## AgCd2GaS4 (Pm)
LDA results
heat of formation: -0.6 eV/atom

## In3Ga2BAs6 (P3m1)
LAK results
remark: doubtful: it includes the strain energy of another functional's geometry
heat of formation: -0.2 eV/atom

## orthorhombic zirconium(IV) nitride
PBEsol results
heat of formation: -1.7 eV/atom

## Mn2Co3Ge (P-3m1)
RPA@PBEsol results
remark: doubtful: it includes the strain energy of another functional's geometry
heat of formation: -0.2 eV/atom